cubic PdAs2(100) covered by tetragonal FePd(001) by r2SCAN+rVV10 → work of separation (WoS) 3.08 J m-2, shortest film–substrate distance 2.38 Å, contact potential difference Φ(FePd) − Φ(PdAs2) -0.70 eV